Simulation summary

Formula  Space group  Theory  Result
FeRhIr  I4mm, #107  r²SCAN  plasma frequency 4.60 eV; v_F,rms 3.31 ×10⁵ m/s; electrical resistivity times electron MFP 8.76 ×10⁻¹⁶ Ω m²; plasma frequency along the direction where it is lowest 3.64 eV; largest principal value of ω_p 5.01 eV; ρ × λ (best axis) 7.70 ×10⁻¹⁶ Ω m²
monoclinic PbCrO4  -  r²SCAN  avg. Bader vol. (Pb) 20.1 Å^3; avg. Bader vol. (Cr) 7.2 Å^3; avg. Bader vol. (O) 15.2 Å^3